| Compound | Theory | Nearest-neighbour Nb–Nb distance [Å] |
|---|---|---|
| Σ3 (112)[1-10] symmetric tilt grain boundary in bcc Nb | r2SCAN meta-GGA | 2.80 |